Computed values

When the (10-12) twin boundary in WC-type TaN with interstitial F (areal solute density 1/0.69 nm⁻²) is calculated with RPBE (remark: not checked against measurements), the Rice-Wang ΔW_sep per solute, most favorable free-surface site on either side of the fracture (< 0 embrittling) is -3.55 eV.

We ran HSE06 on r2SCAN geometries on ZnO:P (P63mc, [P] = 2.6×10²¹ cm⁻³, 6.25% of Zn sites) (neutral dopants in periodic images, cell of undoped host at r2SCAN, C_s, no SOC) (remark: not checked against measurements; the valence band edge is ill-defined) and found that its calculated VBM-referenced mean energy of the in-gap impurity band (IB) is 0.34 eV, its calculated minimum energy E_min of the impurity-derived gap states (vs. VBM) is 0.09 eV, its calculated maximum energy of the in-gap impurity band (IB), referenced to E_v is 0.44 eV, its proportion of in-gap impurity band states occupied by electrons is 100 %, its proportion of the impurity-induced gap states residing on phosphorus is 29 % and its contribution of the atoms neighboring P to the in-gap impurity band is 47 %.

When the aqueous-phase reaction of HF2⁻ with SiF3-SiH2OH (Si cluster model) that breaks the Si-Si bond (microsolvated by 3 extra waters, 1 mol/L etchant, associative route) is calculated with DLPNO-CCSD(T)/CBS//B3LYP-D4 plus ωB97M-V/SMD solvation (remark: this method missed its lab check; the change with temperature is unreliable), the log10 of the Eyring rate constant per bond (s⁻¹) at 80 °C and 1 M etchant is 4.6.

We ran r2SCAN+rVV10 on rev-vdW-DF2 geometries on an ordered monolayer of the phosphonic acid C4H11O3P (R-PO(OH)2 → RPO3H* + ½ H2, R = butyl) on bare Al(111) (4.15 molecules per nm², 2 per cell) (remark: this kind of calculation missed its lab check; such changes were mostly too negative; a thicker slab binds a little more weakly) and found that its work function difference (coated minus uncoated) is -1.88 eV.

When an O atom (bonded to 1 Ga and 2 Zn at 1.81 to 1.98 Å) (the higher in coupling of 2 such) in amorphous ternary oxide containing gallium and zinc in a mole ratio of 1 to 1 (quenched sample no. 5, free of defects) is calculated with r2SCAN (remark: such values missed their lab check; a learned potential made the glass), the ¹⁷O quadrupole coupling constant (C_Q) is 5.26 MHz and the electric field gradient asymmetry parameter is 0.13.

When lanthanum-doped tetragonal ZrO2 (space group P42/nmc) with La on 6.25% of its cation sites and compensating vacancies on 1.56% of its O sites (ε_xx = ε_yy = 0% referred to the polar phase's (111) plane, this phase's own lowest-energy orientation, one SQS realization, Zr30La2O63) is calculated with PBEsol (remark: the same calculation in r2SCAN+rVV10 missed its lab check), the relative energy with respect to the ferroelectric Pca2_1 film is 0.9 meV per formula unit.

When the manganese-boron pair (Mn_Ga–B_Ga) in wurtzite GaN in No. 186 (charge +1, C1 symmetry, local vibrational mode: the 3rd highest of 10) is calculated with r2SCAN (remark: may lie within the host's longitudinal optical band), the vibrational frequency in the harmonic approximation is 755 cm-1 and the mode wavenumber in the harmonic approximation (defect B as B-10 rather than B-11) is 769 cm-1.

We ran ωB97M-V/SMD//B3LYP-D4 on Si–O bond cleavage in the low-k organosilicate cluster model Si(OSiH3)(CH3)2–OSiH3 by HF2⁻ with NH4⁺ in aqueous solution (microsolvated by 3 additional H2O, c(preassociated etchant) = 1 mol/L, associative path) (remark: this method missed its lab check) and found that its largest free energy barrier at 25 °C measured from the reactants or any preceding minimum is 77.6 kJ mol⁻¹ and its log10(k_Eyring/s⁻¹) per bond at 25 °C with 1 mol/L pre-associated etchant is -0.8.

We ran r2SCAN on an O atom (bonded to 2 In and 2 Zn; 3.31 Å from the defect) at an O vacancy holding two H (charge +2; as one H on metal and a hydroxyl; the missing O was bonded to 2 In and 1 Ga; nearest metals Ga at 1.8 Å, In at 2.3 Å, In at 2.4 Å, Zn at 3.4 Å and Zn at 3.7 Å) in a-InGaZnO (In:Ga:Zn = 5:1:6) (remark: such values missed their lab check; a learned potential made the glass) and found that its ¹⁷O quadrupole coupling constant (C_Q) is -3.11 MHz and its electric field gradient asymmetry parameter is 0.73.

When a Zr atom (bonded to 6 O at 1.99 to 2.79 Å and 1 Cl at 2.50 Å; bonded to the added Cl; 1.5 Å into the orthorhombic Hf0.5Zr0.5O2 from the interface) at an O vacancy with added Cl (charge +1; 0.1 Å into the amorphous SiO2 from the interface) in a stack of orthorhombic Hf0.5Zr0.5O2(100) on amorphous SiO2 is calculated with r2SCAN ΔSCF on HSE06 geometries (remark: atoms' shifts narrowly missed their lab check; one small model of the interface; the alloy is an ordered stand-in), the Zr 3d core-level shift (CLS) referenced to the same atom in the defect-free cell is 0.06 eV.

We ran r2SCAN+rVV10 on the reaction Si-N + CH3OH → Si-OCH3 + H-N of one molecule with one Si-N bond in amorphous Si40O40N18C10H14 cell representing SiOCN with 11 at.% H (at one 1.75 Å Si–N bond selected for a low-energy product, attacked Si coordinated by 2 O and 2 N, leaving N by 3 Si at 125° and 126° to that bond) (remark: this method missed its lab check on reaction energies; the glass is a bond-switching model) and found that its Δ_rE relative to the infinitely separated molecule and glass, negative if exoergic is -1.50 eV.

When a Zn atom (bonded to 5 O; 3.08 Å from the defect) at an O vacancy with one H 2.3 Å away (charge +1; as H on metal; the missing O was bonded to 1 In, 1 Ga and 2 Zn; the metals nearest to the vacant site are Ga at 2.0 Å, Zn at 2.2 Å, Zn at 2.4 Å, In at 3.0 Å and Ga at 3.1 Å) in am-InGaZnO4 is calculated with LAK on r2SCAN geometries (remark: such values missed their lab check; a learned potential made the glass; the sign means little, as η is near 1), the ⁶⁷Zn NQCC (C_Q) is -14.6 MHz.

When the hydrogen-gallium pair (H_i–Ga_Si) in zincblende Si0.5Ge0.5 (an ordered alloy, charge -1, spin 1/2, about Cs symmetry, nucleus: Si with 4 Ge at 2.38 to 2.40 Å, 8.23 Å from the atom with the most spin) is calculated with r2SCAN on HSE06 geometries (remark: this charge is never the stable one; probably depends on the cell's size; the isotropic part lacks core polarization), the A_iso(²⁹Si) is -19.2 MHz and the ²⁹Si anisotropic hyperfine parameter b (with A∥ = a + 2b) is -0.93 MHz.

When a surface O atom (bonded to H and In, and to Ga of the adsorbate; 0.8 Å above the adsorbate-free surface's top heavy atom) beside the adsorbed product of the step O-GaEt2* + H2O → O-GaEt(OH)* + C2H6 (earlier: GaEt3 binds at O-H and loses Et as C2H6) on OH-terminated bixbyite In2O3(111) with a bridging OH density of 3.4 nm⁻² (surface concentration Γ = 0.56 nm⁻²) is calculated with PBEsol ΔSCF on r2SCAN+rVV10 geometries (remark: its lab check passed, but had no case like this; the product may have lower forms), the O 1s binding energy (referenced to the vacuum level of the adsorbate-free surface, calibrated to one measured line) is 536.04 eV and the O 1s binding energy shift relative to the substrate peak is 1.98 eV.

We ran LAK ΔSCF on r2SCAN geometries on an O atom (neighbours Ga at 1.82 Å (which has 4 O), In at 2.11 Å (6 O), In at 2.30 Å (5 O); 3.31 Å from the defect) at an O vacancy holding one H (charge +1; as H on metal; the missing O was bonded to 4 In; nearest metals In at 2.0 Å, In at 2.0 Å, In at 2.3 Å, In at 3.6 Å and In at 3.6 Å) in a-InGaZnO (In:Ga:Zn = 5:1:3) (remark: not checked against measurements; a learned potential made the glass; without the cell's charged background, about 0.2 eV higher per unit of positive charge) and found that its ΔE_B(O 1s) with respect to the pristine-film O average is -0.41 eV.

We ran r2SCAN+rVV10 on the AlN (0001) face bearing H2O on one in four first-layer Al atoms and OH on all the others, once it has adsorbed 2.0 HCl/nm² (1.00 nm² slab cell) (remark: a rebuilt layer, which a real surface needn't reach; the polar slab has an unscreened field; the starting surface has a lower form) and found that its vacuum potential energy step change from the unmodified surface, relative to the deep-slab potential is 1.28 eV.

We ran rev-vdW-DF2 on N2H4* → NH2NH* + H* on Mo(110) precovered with 3.6 PF3/nm² (slab cell with a surface area of 1.12 nm²) (remark: not checked against measurements) and found that its ΔE_r (each adsorbed species calculated separately) is -0.98 eV.

When SiHCH3* → CH3* + SiH* on the Sc/Si-terminated ScSi(010) surface (lattice parameters c < a < b) is calculated with harmonic transition-state theory on r2SCAN+rVV10//rev-vdW-DF2 (remark: the same calculation in rev-vdW-DF2 missed its lab check on barriers), the log10(k_1/s⁻¹), forward step, T = 200 °C is 8.0, the log10(k_1/s⁻¹), forward step, T = 300 °C is 9.0, the log10(k_1/s⁻¹), forward step, T = 400 °C is 9.6 and the log10 k_b (s⁻¹ per site, unit coverages) at 300 °C is 4.7.

When oxygen-vacancy–fluorine complex near the interface of an amorphous HfO2 film on amorphous InGaZnO4 (d_int = 0.0 Å (in a-HfO2, from interface #1)) is calculated with r2SCAN (remark: one site in one model; includes a wider rearrangement of the stack; a lower structure may be missing; not checked against measurements), the E_b (positive if bound) vs. interstitial F 5.5 Å into amorphous HfO2, E_F at the valence band maximum of amorphous InGaZnO4 is 1.02 eV and the binding energy (positive if bound) relative to interstitial F 5.5 Å into the amorphous HfO2, Fermi level at mid-gap of amorphous InGaZnO4 is 1.02 eV.

We ran HSE06 on r2SCAN+rVV10 geometries on a slab model of the orthorhombic Pca21 HfO2 (001) surface (free-standing, 6 cation layers) (polar axis along c, 1×2 cell, F⁻ adsorption on the positive face and F-for-O substitution on the negative face, 1 of each per 52 Å² cell) (remark: not checked against measurements; includes the effect of the field from its faces' net charge; rough, as the bare film leaves this phase) and found that its ΔE_rxn per surface charge pair for bare slab + HF → modified slab + H2O is 0.094 eV.

We ran r2SCAN+rVV10 on a stepped Ni(100) surface with a single Co adatom at a close-packed step (remark: this method missed its lab check on barriers) and found that its migration barrier on the upper terrace, by hopping is 0.746 eV, its E_a for hopping along the step foot is 0.493 eV, its E_hop for descent over the step (from the upper edge) is 1.209 eV, its Ehrlich-Schwoebel (ES) barrier, hopping mechanism, as descent saddle minus terrace saddle is 0.608 eV, its interlayer diffusion barrier by the exchange (push-out) mechanism, from the upper step edge is 0.884 eV and its Schwoebel barrier for exchange at the step edge (descent saddle less terrace saddle) is 0.283 eV.

We ran r2SCAN+rVV10 on a zero-bias MIM junction of FE Hf0.5Zr0.5O2(001) (Pca2_1) with W(110) on both sides (thickness 8 cation layers, ordered alloy, bcc-W strained to the film's in-plane lattice, single domain, abrupt interfaces, cubic fluorite as the polarization reference, top interface enriched by 1/2 N per outermost cation, polarization pointing up) (remark: not checked against measurements) and found that its change in conduction band offset at the top electrode relative to the stoichiometric interface is -0.08 eV.

When an In atom (bonded to 5 O at 2.04 to 2.22 Å) in amorphous ternary oxide containing indium and zinc in a mole ratio of 1 to 1 (quenched sample no. 6, free of defects) is calculated with r2SCAN (remark: such values missed their lab check, which had only other elements; a learned potential made the glass), the ¹¹⁵In C_Q is -272 MHz and the electric field gradient asymmetry parameter is 0.88.

We ran LDA on anatase TiO2 with 2 In for Ti and 1 Mo for Ti in 16 formula units (lowest arrangement found, stress-free, space group P-4m2, the ideal anatase cell's axes a ≤ b) (remark: not checked against measurements) and found that its cell parameter a is 3.766 Å, its b-axis lattice constant is 3.766 Å, its lattice parameter c is 9.751 Å and its cell volume per formula unit is 34.57 Å3.